First-principles data

formula & system & functional & remark & isotropic component of the tin-119 hyperfine tensor [MHz] & A$_{dip}$(¹¹⁹Sn) (A∥ = A$_{iso}$ + 2A_dip) [MHz] \\
\hline
rutile SnO$_2$ & N-N pair (N$_{\mathrm{O}}$–N$_{\mathrm{O}}$), charge -1, spin 1/2, about Cs symmetry, nucleus: Sn with 6 O at 2.04 to 2.07 Å, 4.7 Å from the atom with the most spin & r2SCAN on HSE06 geometries & the isotropic part lacks core polarization & 28.2 & 0.65 \\